DFT results

The (11-21) surface of GdNi2Al3 [P6/mmm] was studied in r2SCAN meta-GGA, where its surface energy equals 1.83 J m-2.
a (116)-oriented Bi2AlIn surface [I-42d, no. 122] was studied in r2SCAN+rVV10, where its surface energy equals 0.55 J m-2.
Within DFT-LDA, a (10-12)-oriented Sn3Zr5 surface [P63/mcm, no. 193] is found to have a surface energy of 1.75 J m-2.
a (112)-oriented Sn3AgSr surface [I4mm, no. 107] was studied in r2SCAN+rVV10, where its surface energy equals 0.58 J m-2.
a (102)-oriented OsLuTm surface [Pnma, no. 62] was studied in r2SCAN meta-GGA, where its surface energy equals 1.29 J m-2.
The (01-15) surface of Bi8Te3 [R-3m] was studied in r2SCAN meta-GGA, where its surface energy equals 0.36 J m-2.
Within r2SCAN meta-GGA, a (11-22)-oriented Mn3Ti2Ge surface [P63/mmc, no. 194] is found to have a surface energy of 1.77 J m-2.
a (10-12)-oriented Mn10Si3Sb3 surface [P-62m, no. 189] was studied in r2SCAN meta-GGA, where its surface energy equals 0.65 J m-2.